DFT results

- Au$_{6}$Ba$_{5}$ [Cmmm]: DFT (r2SCAN) V/N 32.5 Å3/atom
- Lu27In7ZrN35H [P1]: DFT (r2SCAN) ρ 11.01 g/cm^3, cohesive energy (E$_{coh}$) 5.95 eV atom⁻¹
- AlMn$_{4}$Cu$_{7}$SrGe$_{3}$Se$_{16}$ [P1]: hybrid DFT (HSE06) highest magnetic moment on any atom 4.42 μ_B, saturation magnetisation μ_0M_s 0.00 T
- V$_{3}$Cr$_{2}$Sc$_{3}$Co$_{4}$O$_{16}$(11$\bar{1}$) surface [P2$_{1}$]: DFT (r2SCAN) (remark: may be polar) surface energy 1.60 J/m²
- Nb$_{3}$HfPb$_{3}$TlO$_{13}$ [R3]: DFT (r2SCAN) ΔE$_{f}$ -2.50 eV atom⁻¹
- GaZnRh$_{4}$CsAs$_{2}$ [P4/mmm]: DFT (r2SCAN) ΔE$_{f}$ -0.61 eV atom⁻¹
- GaCuSrBaO$_{3}$Se [P4/nmm]: HSE06+D3 theoretical minimum direct energy gap 1.69 eV, theoretical E$_{g}$ (with SOC) 1.60 eV, ρ 6.57 g/cm^3, decomposition energy ΔE$_{d}$ (compound minus competing phases) -12 meV/atom
- NiPd4Pt8Al [P4/mbm], (103) surface: PET-MAD, on structures that it relaxed and DFT didn't (remark: on (103), O next to Al, H to Pt) MLIP activation barrier E$_{a}$ for dissociation of adsorbed H$_{2}$O at MLIP-optimized geometries 0.54 eV, transition-state energy for H$_{2}$O dissociation (MLIP energies and geometries) -0.17 eV
- Zr$_{4}$C$_{3}$H$_{2}$ [R$\bar{3}$m]: DFT (r2SCAN) bulk modulus K 201 GPa
- triclinic Ga<sub>7</sub>TcSi<sub>8</sub>O<sub>28</sub> [P1]: PBE0 V/N 11.2 Å3/atom
- Zr$_{3}$C [P$\bar{3}$m1]: r2SCAN+rVV10 total magnetic moment per atom 0.00 μB per atom
- Al$_{7}$GaAg$_{4}$Na$_{4}$O$_{16}$(010) surface [P1]: DFT (r2SCAN) surface energy 1.34 J/m²
- BeMgTe$_{2}$(010) surface [Pna2$_{1}$]: DFT (r2SCAN) surface energy 0.33 J/m²
- Co5Ni3 [Cmmm]: DFT (r2SCAN) ΔE$_{f}$ 0.00 eV atom⁻¹
- YAu3Zn2 [P-3m1]: DFT-PBEsol ΔE$_{f}$ -0.54 eV atom⁻¹
- Pb$_{3}$BaS$_{4}$ [Pm$\bar{3}$m]: G0W0 with spin-orbit coupling theoretical energy band gap 0.81 eV